formula, system, method, remark, "lg of the uptake rate on surface-oxidised W relative to that on SiO2, at 250 °C", "lg of the uptake rate on surface-oxidised W relative to that on SiO2, at 400 °C", "lg of the uptake rate on surface-oxidised W relative to that on SiO2, at 550 °C"
amorphous WO3 (a proxy for native W oxide) versus amorphous SiO2 at OH surface densities of 4.1 and 4.1 nm⁻² respectively, "initial uptake of MoOCl4 with no inhibitor, precursor at 10 Pa", transition-state theory on r2SCAN+rVV10 (no better than guessing on published processes), "this method missed its lab check on sticking probabilities; first steps on ideal surfaces, not a film's selectivity; one patch of a glass that a learned potential made; the slab has a lower form; this approach missed its lab check on selectivity; uptake on oxidised W may be too low", -2.2, -1.7, -1.2